DFT (r2SCAN) gives rubidium americium fluoride (RbAm$_{2}$F$_{8}$) in C2/m a net spin moment of 0.00 μ_B/atom.